{"formula": "reaction Al(hfac)(CH3)2* → Al(hfac)(CH3)* + CH3* on Ru(0001)", "case": "hfac: hexafluoroacetylacetonate", "xc": "harmonic transition-state theory on r²SCAN+rVV10//rev-vdW-DF2", "remark": "the same calculation in rev-vdW-DF2 missed its lab check on barriers", "log10 of the forward rate constant in s⁻¹ (200 °C)": 11.7, "log10 of the forward rate constant in s⁻¹ (300 °C)": 11.9, "log10 of the forward rate constant in s⁻¹ (400 °C)": 12.1, "log10 of the backward rate constant in s⁻¹ (300 °C, per site at unit coverages)": 3.7, "log10 of the reaction probability per collision from the gas (300 °C)": 0.0}
{"formula": "scission of surface-bound CH3CO into surface-bound CH3 and CO on Rh(111)", "xc": "harmonic transition-state theory on rev-vdW-DF2", "remark": "this method missed its lab check on barriers", "log10 of the forward rate constant in s⁻¹ (200 °C)": 1.8, "log10 of the forward rate constant in s⁻¹ (300 °C)": 3.7, "log10 of the forward rate constant in s⁻¹ (400 °C)": 5.0, "log10 of the backward rate constant in s⁻¹ (300 °C, per site at unit coverages)": -1.4}
{"formula": "the reaction CHCHCCCHC* → CHCHC* + CCHC* on Ir(211)", "xc": "harmonic transition-state theory on RPBE//rev-vdW-DF2", "log10 of the forward rate constant in s⁻¹ (200 °C)": -0.9, "log10 of the forward rate constant in s⁻¹ (300 °C)": 1.6, "log10 of the forward rate constant in s⁻¹ (400 °C)": 3.3, "log10 of the backward rate constant in s⁻¹ (300 °C, per site at unit coverages)": -1.2}
{"formula": "elementary step cyclo[CH2CH2CH2CH2CH2CH2CH2CH]* → cyclo[CH2CH2CH2CH2CH2CH2CHCH]* + H* over Si-terminated PtSi(011) (lattice parameters b < a < c)", "xc": "harmonic transition-state theory on r²SCAN+rVV10//rev-vdW-DF2", "remark": "the same calculation in rev-vdW-DF2 missed its lab check on barriers", "log10 of the forward rate constant in s⁻¹ (200 °C)": 1.7, "log10 of the forward rate constant in s⁻¹ (300 °C)": 3.7, "log10 of the forward rate constant in s⁻¹ (400 °C)": 5.1, "log10 of the backward rate constant in s⁻¹ (300 °C, per site at unit coverages)": 0.0}
{"formula": "SiCH3* + H* → CH4* + Si* on NbSi2 (10-12), Si-terminated surface", "xc": "harmonic transition-state theory on optB88-vdW//rev-vdW-DF2", "remark": "the same calculation in rev-vdW-DF2 missed its lab check on barriers", "log10 of the forward rate constant in s⁻¹ (200 °C, per site at unit coverages)": -11.1, "log10 of the forward rate constant in s⁻¹ (300 °C, per site at unit coverages)": -6.8, "log10 of the forward rate constant in s⁻¹ (400 °C, per site at unit coverages)": -3.8, "log10 of the backward rate constant in s⁻¹ (300 °C, per site at unit coverages)": -4.2}
{"formula": "the reaction Mo((CH3)3CNH)((CH3)3CN)(NH)* + H* → Mo((CH3)3CN)(NH)* + (CH3)3CNH2* on Mo/N-terminated β-Mo2N(001)", "xc": "harmonic transition-state theory on optB88-vdW//rev-vdW-DF2", "remark": "the same calculation in rev-vdW-DF2 missed its lab check on barriers", "log10 of the forward rate constant in s⁻¹ (200 °C, per site at unit coverages)": -6.6, "log10 of the forward rate constant in s⁻¹ (300 °C, per site at unit coverages)": -3.1, "log10 of the forward rate constant in s⁻¹ (400 °C, per site at unit coverages)": -0.7}
{"formula": "dissociation of adsorbed CH into C and H adatoms on the Al-terminated RuAl(100) surface", "xc": "harmonic transition-state theory on RPBE//rev-vdW-DF2", "remark": "the barrier may be too low, as DFT didn't follow the whole path", "log10 of the forward rate constant in s⁻¹ (200 °C)": -3.5, "log10 of the forward rate constant in s⁻¹ (300 °C)": -0.6, "log10 of the forward rate constant in s⁻¹ (400 °C)": 1.4, "log10 of the backward rate constant in s⁻¹ (300 °C, per site at unit coverages)": 2.9}
{"formula": "the reaction BF* + H* → HF* + B* on Mo(111)", "xc": "harmonic transition-state theory on optB88-vdW//rev-vdW-DF2", "remark": "the same calculation in rev-vdW-DF2 missed its lab check on barriers; only an estimate, as no saddle converged", "log10 of the forward rate constant in s⁻¹ (200 °C, per site at unit coverages)": -5.4, "log10 of the forward rate constant in s⁻¹ (300 °C, per site at unit coverages)": -2.3, "log10 of the forward rate constant in s⁻¹ (400 °C, per site at unit coverages)": -0.1, "log10 of the backward rate constant in s⁻¹ (300 °C, per site at unit coverages)": 10.4}